r2SCAN+rVV10 gives CaGeI4 (space group P21/m, No. 11) an E_f of -1.07 eV atom⁻¹.
r2SCAN+rVV10 gives ordered KSn0.5Ge0.5H3 (space group Pm, No. 6) an E_f of -0.15 eV atom⁻¹.
As measured, Rb2Si2O5 (phase not stated) has a formation enthalpy of -589.3 kcal/mol (298 K). r2SCAN+rVV10 predicts that Rb2Si2O5 (space group C2/c) has an E_f of -2.76 eV atom⁻¹.
DFT-r2SCAN gives TlPbLuF6 (space group F-43m, No. 216) an E_f of -3.14 eV atom⁻¹.
DFT-r2SCAN gives RuGe (space group Pm-3m) an E_f of -0.21 eV atom⁻¹.
r2SCAN+rVV10 predicts that Cs3Tl4Ca2Cl11 (space group Imm2, No. 44) has an E_f of -2.00 eV atom⁻¹.
Experiment gives Na3PO4 (P-421c) a formation enthalpy of -1917.4 kJ/mol (298 K). r2SCAN+rVV10 predicts that sodium orthophosphate (space group Cmcm, No. 63) has an E_f of -2.37 eV atom⁻¹.
DFT-r2SCAN gives Ca4HF7 (space group Pm, No. 6) an E_f of -3.76 eV atom⁻¹.
DFT-r2SCAN gives LiMg2Zn3 (space group P63/mmc, No. 194) an E_f of -0.17 eV atom⁻¹.
r2SCAN+D4 gives I (space group Immm) (no spin) an E_f of 0.09 eV atom⁻¹.
DFT-r2SCAN predicts that YHgPb (space group I4/mmm, No. 139) has an E_f of -0.46 eV atom⁻¹.
r2SCAN+rVV10 predicts that niobium dioxychloride (space group Ama2, No. 40) has an E_f of -2.51 eV atom⁻¹.